Simulation summary

## SrNiSn3 in I4mm, no. 107, Zr_Sr defect, on 1 of 5 sublattice sites
PET-OMAD-S (machine-learned potential) results
substitution energy: 2.19 eV

## Al4Hf2ZrC6 in R-3m, no. 166, Sn_Al defect (site 1 of 2), on 1 of 16 sublattice sites
SCAN+rVV10 results
remark: doubtful: it includes the strain energy of another functional's geometry
substitution energy: 2.30 eV

## Zn2Sn2AsSb3 in C2, no. 5, Te_Sb defect (site 1 of 2), on 1 of 12 sublattice sites
PET-OMat-S (machine-learned potential) results
substitution energy: -0.29 eV

## Mo2V2S3Se5 in Pm, Bi substituting for V (site 2 of 2), 1 in 4
HSE06+D3(BJ) results
remark: doubtful: it includes the strain energy of another functional's geometry
substitution energy: 4.77 eV

## Ta2RhC in R-3m, Nb substituting for Ta, 1 in 14
mBEEF results
remark: doubtful: it includes the strain energy of another functional's geometry
substitution energy: 0.07 eV

## Ga3Al2P3Sb2 in Cm, Ge substituting for P (site 2 of 2), 1 in 9
PET-OMat-S (machine-learned potential) results
substitution energy: 1.20 eV

## Sc4BiTe3 in I4/mmm, no. 139, Pb_Bi defect, on 1 of 4 sublattice sites
HSE06 results
substitution energy: 0.33 eV

## SnGe5S3Te3 in P1, Al substituting for Ge (site 3 of 5), 1 in 10
GGA-PBEsol results
substitution energy: -0.42 eV

## Ti2Pt3Zn2 in R-3m, no. 166, Al_Zn defect, on 1 of 8 sublattice sites
rev-vdW-DF2 results
remark: doubtful: it includes the strain energy of another functional's geometry
substitution energy: -0.53 eV

## Ba2Ti2Fe2As4O in Fmmm, no. 69, S_As defect (next to 4 Ti), on 1 of 12 sublattice sites
r²SCAN results
substitution energy: -1.11 eV

## M-type GdTaO4, F_O defect (4-fold site), on 1 of 16 sublattice sites
SevenNet-l3i5 (machine-learned potential) results
substitution energy: 1.02 eV

## Sc4TiAl3 in P4/mmm, no. 123, Lu_Sc defect, on 1 of 16 sublattice sites
HSE06 results
substitution energy: 0.24 eV